CuAlGeSiP<sub>4</sub> in No. 82, neutral vacancy on the Cu sublattice (V<sub>Cu</sub>) by r²SCAN => change of the net moment by a vacancy 0.00 μB
Er<sub>2</sub>RhSi<sub>2</sub>B in No. 70, neutral vacancy on the Er sublattice (V<sub>Er</sub>) by r²SCAN+rVV10 (remark: 4f moments left out) => change of the net moment by a vacancy 0.00 μB
B2 ScAl in Pm-3m, neutral Sc vacancy by r²SCAN => change of the net moment by a vacancy 0.00 μB
Pd<sub>5</sub>Tl<sub>3</sub> in No. 57, neutral vacancy on the Pd sublattice (V<sub>Pd</sub>) by r²SCAN => change of the net moment by a vacancy 0.00 μB
Si5O(AsO4)6 in P-31c, neutral O vacancy by r²SCAN => change of the net moment by a vacancy 0.00 μB
LiWN<sub>2</sub> in No. 194, neutral vacancy on the N sublattice (V<sub>N</sub>) by r²SCAN => change of the net moment by a vacancy -6.28 μB
Zr<sub>3</sub>Au<sub>4</sub>Sn<sub>4</sub> in No. 121, neutral vacancy on the Sn sublattice (V<sub>Sn</sub>) by r²SCAN => change of the net moment by a vacancy 0.00 μB
Y<sub>5</sub>Ag<sub>2</sub>Bi in No. 140, neutral vacancy on the Bi sublattice (V<sub>Bi</sub>) by GGA-PBEsol => change of the net moment by a vacancy 0.00 μB